When the band of the As-H stretch of AsH2 bonded to Ge (the lower in wavenumber of 2 such; one mode per cell) at the reacting site after the step AsH3(g) → AsH2* + H* (at neighbouring atoms of two dimers in one row (bare Ge and bare Ge)) on bare silicon (001) surface with a 2×1 reconstruction (2.4 nm² cell) is calculated with r2SCAN+rVV10 (remark: the product may have lower forms), the harm. freq. is 2120 cm⁻¹, the Morse-corrected vibrational frequency is 2036 cm⁻¹ and the harmonic wavenumber ν̃ of the deuterated analogue (D instead of H) is 1509 cm⁻¹.

We ran HSE06 at r2SCAN's lattice on the Kᵢ-C_O complex in quartz (silica) (No. 154) (charge -1, C1 symmetry, local vibrational mode: the only one, in a phonon gap) (remark: its lab check passed, but had no case like this) and found that its harm. freq. is 1041 cm⁻¹.

When the Nᵢ-Nᵢ complex in 4H-silicon carbide (4H polytype, charge 0, C1 symmetry, local vibrational mode: the 3rd highest of 5 found about its light atoms) is calculated with PBEsol at r2SCAN's lattice, the harm. freq. is 1063 cm⁻¹.

When N on O's site next to a vacancy of Ga in beta-Ga2O3 (C2/m) (charge +3, at a 4-fold site of Ga and a 3-fold site of O, C1 but nearly Cs symmetry, local vibrational mode: the 2nd highest of 3) is calculated with RPBE at r2SCAN's lattice (remark: its lab check passed, but had no case like this; the defect's name may not fit its relaxed structure), the harm. freq. is 988 cm⁻¹.

When the Hᵢ-C_O complex in monoclinic hafnia (No. 14) (charge +1, at a 3-fold site of O, C1 symmetry, local vibrational mode: the highest of 3, mainly a stretch of C-H) is calculated with DFT (r2SCAN), the harm. freq. is 3142 cm⁻¹, the harmonic wavenumber with deuterium substituted for the hydrogen atom of the defect is 2301 cm⁻¹ and the harmonic vibrational wavenumber after ¹²C → ¹³C isotopic substitution of the defect's C is 3134 cm⁻¹.

When the band of the C-H stretch of CH3 bonded to O (one mode per cell) at the reacting site after the step O-H* + Hf(MeCp)2Me(OMe) → O-Hf(MeCp)2(OMe)* + CH4 on hydroxylated α-Al2O3(0001), with 15.3 bridging OH per nm² (1.4 nm² cell) is calculated with rev-vdW-DF2 (remark: such values missed their lab check in r2SCAN+rVV10; the product may have lower forms), the harm. freq. is 2919 cm⁻¹.

When gaseous HONO (name: nitrous acid) is calculated with ωB97X-D3(BJ), the harmonic wavenumber of normal mode 1 of 6 in order of increasing frequency is 689 cm⁻¹, the harmonic wavenumber of normal mode 2 of 6 in order of increasing frequency is 708 cm⁻¹, the harmonic wavenumber of normal mode 3 of 6 in order of increasing frequency is 966 cm⁻¹, the harmonic wavenumber of normal mode 4 of 6 in order of increasing frequency is 1370 cm⁻¹, the harmonic wavenumber of normal mode 5 of 6 in order of increasing frequency is 1761 cm⁻¹ and the harmonic wavenumber of normal mode 6 of 6 in order of increasing frequency is 3640 cm⁻¹.

When N_Si in beta-silicon nitride (No. 176) (charge -3, C1 symmetry, local vibrational mode: the only one found about its light atoms, in a phonon gap) is calculated with RPBE at r2SCAN's lattice (remark: its lab check passed, but had no case like this; further local modes may be missing; may lie within the host's longitudinal optical band), the harm. freq. is 771 cm⁻¹.

When gaseous RhFCl2 (name: dichlorofluororhodium) is calculated with ωB97X-D3(BJ), the harmonic wavenumber of normal mode 1 of 6 in order of increasing frequency is 123 cm⁻¹, the harmonic wavenumber of normal mode 2 of 6 in order of increasing frequency is 126 cm⁻¹, the harmonic wavenumber of normal mode 3 of 6 in order of increasing frequency is 167 cm⁻¹, the harmonic wavenumber of normal mode 4 of 6 in order of increasing frequency is 413 cm⁻¹, the harmonic wavenumber of normal mode 5 of 6 in order of increasing frequency is 420 cm⁻¹ and the harmonic wavenumber of normal mode 6 of 6 in order of increasing frequency is 663 cm⁻¹.

We ran PBEsol at r2SCAN's lattice on F on N's site next to interstitial H in wurtzite GaN (P63mc) (charge +1, C1 symmetry, local vibrational mode: the 3rd highest of 4) and found that its harmonic mode frequency ω (72-site supercell, Brillouin zone sampled at one point) is 767 cm⁻¹.